Simulation summary

At the r²SCAN level, NdIr₃ (R3̄m) shows a ρλ figure of merit along the worst transport axis of 16.5 ×10⁻¹⁶ Ω m².
According to r²SCAN, Mg4Au2Sn (R-3m) has a ρλ figure of merit along the worst transport axis of 18.0 ×10⁻¹⁶ Ω m².
According to r²SCAN, Sr2CaPd4Sn3 (P-4m2) has a ρλ figure of merit along the worst transport axis of 34.8 ×10⁻¹⁶ Ω m².
At the r²SCAN level, Sr₂RhIrAl₄ (Amm2) shows a ρλ figure of merit along the worst transport axis of 50.5 ×10⁻¹⁶ Ω m².